First-principles data

Q: What does r2SCAN meta-GGA give for Cu5Rh5La2 (Pmmm)?
A: The modulus of rigidity (G) is 60 GPa and the Young modulus is 159 GPa.

Task: estimate the r2SCAN meta-GGA result for ScHf5N6 (C2/m).
Answer: modulus of rigidity (G) 174 GPa and Young modulus 431 GPa

Q: What does r²SCAN+rVV10 give for MgGa2PbAs4 (I-42m)?
A: The modulus of rigidity (G) is 30 GPa and the Young modulus is 76 GPa.

Q: What does r²SCAN+rVV10 give for L10 PtPd?
A: The modulus of rigidity (G) is 65 GPa and the Young modulus is 177 GPa.

Task: estimate the DFT (PBEsol) result for TaZrC2 (R-3m).
Answer: modulus of rigidity (G) 209 GPa and Young modulus 505 GPa

Task: estimate the r2SCAN meta-GGA result for Lu2C (R-3m).
Answer: modulus of rigidity (G) 43 GPa and Young modulus 110 GPa

Q: What does r²SCAN+U give for Ti2VP3O12 (R-3c)?
A: The modulus of rigidity (G) is 67 GPa and the Young modulus is 174 GPa.

Q: What does r2SCAN meta-GGA give for Fe2DySiC (Cmcm)?
A: The modulus of rigidity (G) is 84 GPa and the Young modulus is 211 GPa.